First-principles data

formula & space group & case & method & remark & result \\
\hline
two-atom system of uncharged Pt and Pb in free space & - & state: lowest found, energy reference: free atoms & scalar-relativistic MP2 & not checked against measurements; lacks spin-orbit coupling, which matters here & pair potential V(r) at r = 2 Å -1.596 eV; pair potential V(r) at r = 2.2 Å -4.210 eV \\
NW & Pm3̄m & Fᵢ center, F on the N site with the host atom pushed off it, p(HF) = p(H₂) = 1 bar, assuming no compound formation & RPBE on rescaled r²SCAN geometries & not checked against measurements; the lowest interstitial has a host atom off its site, which may take a high barrier to reach; in the undisturbed crystal it would dissolve less, bind to vacancies much more strongly and perhaps move faster & log10 of the equilibrium concentration of dissolved F in atoms per host atom at 100 °C -35.6; log10 of the equilibrium concentration of dissolved F in atoms per host atom at 400 °C -21.6; log10 of the equilibrium concentration of dissolved F in atoms per host atom at 800 °C -15.1 \\
gas-phase reaction BiH2(NEtMe) → BiH2 + NEtMe & - & - & a collision-limit estimate on ωB97M-V//PBE0-D3(BJ) & not checked against measurements & upper-bound log10 k(p→∞) at 200 °C, with k in s⁻¹ 1.4; upper-bound log10 k(p→∞) at 300 °C, with k in s⁻¹ 4.3; upper-bound log10 k(p→∞) at 400 °C, with k in s⁻¹ 6.4 \\
AlN(0001) with a mixed 3:1 NH₂:NH₃ termination, one group on every top Al atom & - & reaction Ru(PhEt)(Et-chd) → Ru(PhEt)* + Et-chd (Ru(PhEt)(Et-chd) = (1-ethyl-1,4-cyclohexadiene)(ethylbenzene)ruthenium), surface cell area 1.00 nm² & r²SCAN+rVV10 & this method missed its lab check on barriers; a lower path may exist; crowded by its periodic images; from a constrained structure, not a true saddle; the polar slab has an unscreened field & ETS − EIS, with the adsorbed state as initial state (IS) 2.09 eV \\